First-principles data

According to r²SCAN+rVV10, the (1 0 0) surface plane of spinel CdY2Se4 (remark: may be polar) has a surface energy σ of 0.77 J m⁻².
According to DFT-r2SCAN, the (0 0 1) surface plane of TiCaTeO6 (Pna2_1) has a surface energy σ of 1.24 J m⁻².
According to r²SCAN+rVV10, the (121) surface of Ag2PbZnS4 (I-4) has a surface energy σ of 0.53 J m⁻².
According to r²SCAN+rVV10, the (1 1 0) surface plane of ullmannite-type IrSbSe has a surface energy σ of 1.80 J m⁻².
According to r²SCAN+U, the (0 1 1) surface plane of Mn8BeCa7Te8O48 (P1) (remark: may be polar) has a surface energy σ of 1.18 J m⁻².
According to DFT-r2SCAN, the (0 0 1) surface plane of Al10Pd39IrLa6Ca4 (Pmm2) has a surface energy σ of 1.29 J m⁻².
According to DFT-r2SCAN, the (0 1 1) surface plane of RhNi7As7Se8S (P1) (no spin) has a surface energy σ of 0.48 J m⁻².
At the r²SCAN+U level, the (1 1 0) surface plane of VAl3O6 (Pc) shows a surface energy σ of 1.69 J m⁻².
According to DFT-r2SCAN, the (001) surface of RhIrSb (Pnma) has a surface energy σ of 1.20 J m⁻².
At the DFT-r2SCAN level, the (0 1 1) surface plane of Os5MnHf6 (Immm) (no spin) shows a surface energy σ of 3.00 J m⁻².
At the r²SCAN+rVV10 level, the (2 0 -3) surface plane of Bi17GdTe17Se18S (Cm) shows a surface energy σ of 0.22 J m⁻².
At the DFT-r2SCAN level, the (0001) surface of Zr4Au2C3 (P-3m1) shows a surface energy σ of 0.89 J m⁻².
At the r²SCAN+rVV10 level, the (1 1 -2) surface plane of Ge2WO2F6 (Pc) (remark: perhaps lowered by a distortion) shows a surface energy σ of 0.30 J m⁻².
At the DFT-r2SCAN level, the (001) surface of Mg25Te2S23 (Immm) shows a surface energy σ of 0.24 J m⁻².
According to DFT-r2SCAN, the (1 1 2) surface plane of TcMo3V4 (I4/mmm) has a surface energy σ of 3.27 J m⁻².
At the r²SCAN+rVV10 level, the (110) surface of Gd3NTe3 (Cmce) shows a surface energy σ of 0.71 J m⁻².